{"compound": "tetragonal Gd₂VAsO₈", "space_group": "I-4m2", "system": "superlattice with 1/1 periodicity", "method": "GGA-PBEsol", "aggregate shear-wave velocity VS [km s⁻¹]": 2.898, "Debye characteristic temperature from elastic data [K]": 406.6}
{"compound": "trigonal Zr₂CuAsP", "space_group": "P3m1", "system": "superlattice with 2/2 periodicity", "method": "GGA-PBEsol", "aggregate shear-wave velocity VS [km s⁻¹]": 2.828, "Debye characteristic temperature from elastic data [K]": 368.5}